First-principles data

formula, theory, remark, result
one Mo atom on free-standing pristine hexagonal bilayer SiO2, rev-vdW-DF2 on r2SCAN+rVV10 geometries, not checked against measurements, "permeation barrier across the sheet, referenced to the landing site 1.15 eV"
reaction SnH2(g) + e⁻ → SnH(g) + H⁻(g), B2GP-PLYP-D3(BJ)//ωB97X-D3(BJ), not checked against measurements, thermochemical threshold at 0 K 1.99 eV